With PBEsol, we obtain for the P21/c monoclinic phase of ZrO2 with Gd dopants on 6.25% of cation sites and Ta co-dopants on 6.25% (fully relaxed, single Zr28Gd2Ta2O64 SQS) a one third of the trace of the static dielectric tensor at fixed strain of 21.2, a smallest principal value of εr^S (static) of 17.1, an intermediate principal static κ at fixed strain of 22.2 and a maximum principal value of the clamped static dielectric tensor (constant strain) of 24.2.
With PBEsol, we obtain for magnesium- and tungsten-doped TiO2 anatase (1 Mg and 1 W in place of titanium in 8 formula units) (most stable configuration found, cell and ions fully relaxed, P-42m symmetry, ideal anatase axes (a ≤ b), single-domain response at fixed strain, T = 0 K) (remark: the same calculation in r2SCAN+rVV10 missed its lab check) an average static permittivity ⟨εs⟩ of 43.1, a static dielectric constant along a of 52.9, a static dielectric constant along b of 52.9 and a c-axis static κ of 23.5.
Calculations on t-ZrO2 (space group P42/nmc) with 12.5% Si placed in adjacent cation planes in turn, the planes perpendicular to b of the polar phase (unstrained Zr28Si4O64 supercell) with r2SCAN (remark: the same calculation in r2SCAN+rVV10 missed its lab check) yield a one third of the trace of the static dielectric tensor at fixed strain of 31.0, a smallest principal value of εr^S (static) of 22.8, an intermediate principal static κ at fixed strain of 33.9 and a maximum principal value of the clamped static dielectric tensor (constant strain) of 36.3.
With r2SCAN, we obtain for tetragonal P42/nmc Hf0.5Zr0.5O2 with Ce substituting 6.25% of the cations (film constrained in plane to the (111) net of the polar phase, biaxially strained by +2%, own lowest-energy orientation, alloy modeled by one Hf15Zr15Ce2O64 SQS) (remark: the same calculation in r2SCAN+rVV10 missed its lab check; the tetragonal cell is distorted, and is tetragonal only on average) a one third of the trace of the static dielectric tensor at fixed strain of 30.1, a static relative permittivity perpendicular to the film plane, strain held fixed, 4-fold axis inclined about 55° to the normal of 27.2, a smallest principal value of εr^S (static) of 19.9, an intermediate principal static κ at fixed strain of 31.7 and a maximum principal value of the clamped static dielectric tensor (constant strain) of 38.5.
With LDA, we obtain for the Ruddlesden-Popper phase Sr4Ti3O10 ((001) film at -2% biaxial strain, space group Cmce, the ideal Ruddlesden-Popper cell's axes a ≤ b, single domain at 0 K and fixed strain) (remark: the same calculation in r2SCAN+rVV10 missed its lab check) an average static permittivity ⟨εs⟩ of 64.5, a static out-of-plane permittivity of 45.7, a static dielectric constant along a of 74.0, a static dielectric constant along b of 74.0 and a c-axis static κ of 45.7.
Calculations on strontium- and tantalum-doped TiO2 anatase (1 Sr and 2 Ta in place of titanium in 8 formula units) (most stable configuration found, cell and ions fully relaxed, P1 symmetry, ideal anatase axes (a ≤ b), single-domain response at fixed strain, T = 0 K) with r2SCAN+rVV10 with PBEsol's Born charges and ε∞ (remark: this method missed its lab check; the cell is polar, so this may be a frozen ferroelectric's response) yield an average static permittivity ⟨εs⟩ of 38.2, a static dielectric constant along a of 32.7, a static dielectric constant along b of 57.8 and a c-axis static κ of 24.0.
Calculations on ZrO2 in the tetragonal P42/nmc structure with Al replacing 6.25% of the cations, charge-balanced by vacancies on 1.56% of the O sites (film constrained in plane to the (111) net of the polar phase, biaxially strained by -1%, own lowest-energy orientation, alloy modeled by one Zr30Al2O63 SQS) with r2SCAN (remark: the same calculation in r2SCAN+rVV10 missed its lab check; functionals disagree widely) yield a one third of the trace of the static dielectric tensor at fixed strain of 66.0, a static relative permittivity perpendicular to the film plane, strain held fixed, 4-fold axis inclined about 55° to the normal of 95.4, a smallest principal value of εr^S (static) of 19.1, an intermediate principal static κ at fixed strain of 49.7 and a maximum principal value of the clamped static dielectric tensor (constant strain) of 129.1.
With PBEsol, we obtain for a coherent periodic TiO2/ZrO2 multilayer in the anatase structure with (001)-oriented layers (2 and 2 cation planes in turn, stress-free, space group P21/m, the ideal anatase cell's axes a ≤ b, single domain at 0 K and fixed strain) (remark: the same calculation in r2SCAN+rVV10 missed its lab check) an average static permittivity ⟨εs⟩ of 28.5, an ε⊥(ω = 0) normal to the layers of 19.0, a static dielectric constant along a of 43.7, a static dielectric constant along b of 22.5 and a c-axis static κ of 19.4.